With PBE, we obtain for La4N3F3 [P2/m] (-4.5% biaxial strain in the (001) plane, other dimensions held) a hole mass (harmonic mean over directions) of 1.069 m_e, an energy relative to the unstrained cell of 46.20 meV/atom and a mean in-plane stress, positive in tension of -10.12 GPa.

With PBEsol, we obtain for TaSTe [F-43m] a volume of 24 Å³ per atom.